otherwise H-covered Si(001)-2×1 with unrebonded SB steps, reaction SiCl4(g) → SiCl3* + Cl* (dissociative adsorption) at two neighbouring atoms of a step's edge (bare Si and bare Si), 4.73 nm² cell by HSE06-D3(BJ)//r2SCAN+rVV10 (remark: r2SCAN+rVV10 missed its lab check on barriers; a spin crossing wasn't calculated) → forward reaction barrier from the adsorbed state 0.82 eV, TS energy vs. separated reactants 0.28 eV, backward reaction barrier 2.77 eV, Ea,overall (largest energy increase from any state to a later one) 0.82 eV
silanol-terminated SiO2(101) in the α-cristobalite structure, αOH = 4.9 OH/nm² (single silanols only), reaction O-H* + SiMe3(NEt2) → O-SiMe2(NEt2)* + CH4 (first ligand exchange), surface supercell of 1.63 nm² by ωB97M-V//r2SCAN+rVV10 with a CCSD(T) cluster correction (remark: r2SCAN+rVV10 missed its lab check on barriers) → forward reaction barrier from the adsorbed state 2.04 eV, TS energy vs. separated reactants 1.08 eV, reverse barrier from the adsorbed products 3.24 eV, Ea,overall incl. desorption (largest energy increase from any state to a later one) 2.04 eV